{"compound": "TS3 of Ga-P bond oxidation by aqueous H2O2 in the GaCl2(H2O)-PH2 model cluster of GaP", "system": "3 further explicit waters, etchant at 1 mol/L, multistep oxidation; at this point: P-O forms, Ga-P breaks, O-O breaks and H transfer", "method": "B3LYP-D4/C-PCM", "interatomic distance r(Ga-P) for the bond to the departing group [angstrom]": 2.896, "absolute value of the imaginary frequency [cm-1]": 555}